Calculated properties

SrReO3 (P63mc, #186) by MACE-MPA-0 (machine-learned potential) (remark: doubtful: it relaxed to a cell whose proportions differ from the given one's by over 8%) => elastic constant C11 29.22 GPa, elastic constant C12 145.7 GPa, elastic constant C13 31.42 GPa, elastic constant C33 213.2 GPa, elastic constant C44 -3.16 GPa
trilithium arsenide (Li3As) (Fm-3m, #225) by SCAN (remark: doubtful: the result may have an error that comes from the set-up or the analysis) => elastic constant C11 101.7 GPa, elastic constant C12 43.53 GPa, elastic constant C44 -46.21 GPa
Mg4WSiO8 (P3m1) by PET-OMat-S (machine-learned potential) => elastic constant C11 110.7 GPa, elastic constant C12 99.04 GPa, elastic constant C13 62.35 GPa, elastic constant C33 287.2 GPa, elastic constant C44 -47.32 GPa
ScZnInC2 (P-4m2, #115) by MACE-MPA-0 (machine-learned potential) => elastic constant C11 135.3 GPa, elastic constant C12 81.73 GPa, elastic constant C13 61.69 GPa, elastic constant C33 186.6 GPa, elastic constant C44 -81.92 GPa
Sn2N2S (P63/mmc, #194) by PET-OMAD-S (machine-learned potential) (remark: doubtful: the cell is unstable against strain in DFT) => elastic constant C11 165.2 GPa, elastic constant C12 169.0 GPa, elastic constant C13 100.8 GPa, elastic constant C33 169.5 GPa, elastic constant C44 -16.44 GPa
AlB2-type calcium disilicide (P6/mmm, #191) by PET-OMAD-S (machine-learned potential) (remark: doubtful: the cell is unstable against strain in DFT) => elastic constant C11 96.75 GPa, elastic constant C12 98.94 GPa, elastic constant C13 21.79 GPa, elastic constant C33 97.06 GPa, elastic constant C44 37.57 GPa
Sr3Mo2O9 (R-3c, #167) by PET-MAD-S 1.6 (machine-learned potential) => elastic constant C11 169.7 GPa, elastic constant C12 66.61 GPa, elastic constant C13 30.47 GPa, elastic constant C33 150.0 GPa, elastic constant C44 -19.52 GPa
CdRuPSb (R3m, #160) by PET-OMAD-S (machine-learned potential) => elastic constant C11 64.69 GPa, elastic constant C12 168.9 GPa, elastic constant C13 42.19 GPa, elastic constant C33 73.83 GPa, elastic constant C44 -218.8 GPa
AlCu (Pm-3m, #221), at the lattice parameters of TiCu by PET-OMAD-S (machine-learned potential) => elastic constant C11 68.76 GPa, elastic constant C12 85.87 GPa, elastic constant C44 37.98 GPa
CdSnSe2 (P-4m2, #115) by MACE-MPA-0 (machine-learned potential) (remark: doubtful: the cell is unstable against strain in DFT) => elastic constant C11 34.67 GPa, elastic constant C12 24.31 GPa, elastic constant C13 27.56 GPa, elastic constant C33 35.92 GPa, elastic constant C44 -28.55 GPa
In (Pm-3m) by PET-OMat-S (machine-learned potential) => elastic constant C11 73.37 GPa, elastic constant C12 4.42 GPa, elastic constant C44 -8.37 GPa
elemental cadmium (Cd) (R-3m, #166) by PET-MAD-S 1.6 (machine-learned potential) => elastic constant C11 62.06 GPa, elastic constant C12 52.51 GPa, elastic constant C13 37.24 GPa, elastic constant C33 43.87 GPa, elastic constant C44 -8.90 GPa
CdPbSeTe (P3m1) by MACE-MPA-0 (machine-learned potential) => elastic constant C11 36.39 GPa, elastic constant C12 19.47 GPa, elastic constant C13 19.58 GPa, elastic constant C33 45.68 GPa, elastic constant C44 -0.07 GPa
CsAlH4 (I-4m2) by MACE-MPA-0 (machine-learned potential) => elastic constant C11 11.20 GPa, elastic constant C12 18.95 GPa, elastic constant C13 8.75 GPa, elastic constant C33 15.85 GPa, elastic constant C44 -0.34 GPa
Ti3Mo (Fm-3m, #225) by MACE-MPA-0 (machine-learned potential) => elastic constant C11 106.1 GPa, elastic constant C12 109.4 GPa, elastic constant C44 9.01 GPa
MgCd2Cu3O6 (P3m1, #156) by MACE-MPA-0 (machine-learned potential) => elastic constant C11 116.9 GPa, elastic constant C12 123.5 GPa, elastic constant C13 81.84 GPa, elastic constant C33 153.8 GPa, elastic constant C44 13.05 GPa